DFT results

- Sr2CuMnO3S (P4/nmm, no. 129): r²SCAN volume scaling exponent of the magnetic moment 0.22, bulk modulus −V(∂P/∂V) 99.6 GPa
- PdTaF6 (C2/m): r2SCAN+rVV10 ratio of bulk to shear moduli (K/G) 2.31, speed of longitudinal sound waves 2.79 km/s, transverse wave speed c_T 1.46 km/s, Debye sound velocity v_D 1.64 km/s, Debye temperature 200 K, amorphous limit of the lattice thermal conductivity 0.53 W/m·K